Simulation summary

amorphous Al2O3 with 7.2 OH per nm², full inhibitor layer of 1,2-ethanedithiol (bound by ethanedithiol + OH* → C2H5S2* + H2O), 1.11 nm² cell, 2.7 molecules per nm² | r²SCAN+rVV10 (remark: one patch of a glass that a learned potential made; the full layer is unfavourable at 200 °C and 100 Pa; the slab has a lower form) | average length of the S–Al bonds anchoring the molecules to the surface 2.36 Å | mean Bader charge of the largest adsorbed fragment of a molecule -0.76 e | change in surface dipole moment per simulation cell from the uninhibited surface (positive when its positive end faces outward) -0.38 e Å